DFT results

Calculations on the reaction CH₃CH₂OH* + F* → CH₃CH₂O* + HF* on Rh(111) precovered with 9.9 F per nm² (supercell area of 1.01 nm²) with harmonic transition-state theory on RPBE//rev-vdW-DF2 (remark: an adsorbed state may be short-lived) yield a log10(k_rev/s⁻¹) at 300 °C, per site at unit coverages of 5.6.
With harmonic transition-state theory on optB88-vdW//rev-vdW-DF2, we obtain for the reaction Ni(cyclo[CCHCHCHCH])(CH2CHCH2)* → Ni(CH2CHCH2)* + cyclo[CCHCHCHCH]* on Al-terminated NiAl(100) (remark: the same calculation in rev-vdW-DF2 missed its lab check on barriers; the saddle has no imaginary mode on a rigid slab; close to its periodic image, so may depend on the cell's size) a log10(k_rev/s⁻¹) at 300 °C, per site at unit coverages of 4.6.
Calculations on splitting of molecularly adsorbed I2 into 2 I adatoms on Si/Ti-terminated Ti₅Si₃(0001) with harmonic transition-state theory on r2SCAN+rVV10//rev-vdW-DF2 (remark: the same calculation in rev-vdW-DF2 missed its lab check on barriers; run without spin, with rev-vdW-DF2's change with spin added; the program warned about an electronic state; no saddle was found on the path; a reactant or product has no intact minimum) yield a log10(k_rev/s⁻¹) at 300 °C, per site at unit coverages of -18.1.
Calculations on Si₂H₆* → SiH₃SiH₂* + H* on CoSi(100) (Co/Si-terminated) with 1.3 nm⁻² of preadsorbed N,N'-diisopropylacetamidinate (1.56 nm² cell, iPr-amd: N,N'-diisopropylacetamidinate) with harmonic transition-state theory on optB88-vdW//rev-vdW-DF2 (remark: the same calculation in rev-vdW-DF2 missed its lab check on clean surfaces' barriers) yield a log10(k_rev/s⁻¹) at 300 °C, per site at unit coverages of 4.1 and a log10(s_r) at 300 °C, with s_r the reactive sticking coefficient without blocking by the layer of 0.0.
Calculations on dissociation of adsorbed cyclo[CH(SiCl)CHCHCHCH] into adsorbed Cp and adsorbed SiCl on Sc/Si-terminated ScSi(010), with axes c < a < b with harmonic transition-state theory on r2SCAN+rVV10//rev-vdW-DF2 (remark: the same calculation in rev-vdW-DF2 missed its lab check on barriers; a bond is so stretched that an adsorbate may be little more than its pieces; the path may rise further; only an estimate, as no saddle converged) yield a log10(k_rev/s⁻¹) at 300 °C, per site at unit coverages of -9.3.
With harmonic transition-state theory on r2SCAN+rVV10//rev-vdW-DF2, we obtain for dissociation of adsorbed Si₃H₈ into SiH₃SiH₂SiH₂* and H* on Si-terminated NbSi₂(101̄2) bearing 3.9 N(CH₃)₂ per nm² (supercell area of 1.53 nm²) (remark: the same calculation in rev-vdW-DF2 missed its lab check on clean surfaces' barriers; the layer rearranges into a higher form than its reference, and a lower one may exist; an adsorbate has partly split; an adsorbed state may be short-lived; the surface itself rearranges) a log10(k_rev/s⁻¹) at 300 °C, per site at unit coverages of 6.6.
Calculations on the reaction cyclo[CCCHCHCHCH]* → cyclo[CCCCHCHCH]* + H* on Si-terminated tetragonal WSi2(112) precovered with 14.5 Si per nm² (supercell area of 1.24 nm²) with harmonic transition-state theory on RPBE//rev-vdW-DF2 (remark: the surface itself rearranges; the layer rearranges into a lower form than its reference; the barrier may be far too high, as the path may not begin at the reactant's lowest pose; the search may have missed a lower arrangement of the layer) yield a log10(k_rev/s⁻¹) at 300 °C, per site at unit coverages of -4.2.
With harmonic transition-state theory on RPBE//rev-vdW-DF2, we obtain for the bond-breaking step CH₃OH* → CH₃* + OH* on Mo(110) with a pre-adsorbed PhEt layer of 1.7 nm⁻² (1.75 nm² cell, PhEt: ethylbenzene) (remark: the search may have missed a lower arrangement of the layer) a log10(k_rev/s⁻¹) at 300 °C, per site at unit coverages of -8.0 and a log10(s_r) at 300 °C, with s_r the reactive sticking coefficient without blocking by the layer of -12.6.